{"formula": "MnTl3O4", "sg": "P63", "xc": "r²SCAN+U", "formation enthalpy [eV per atom]": -1.1}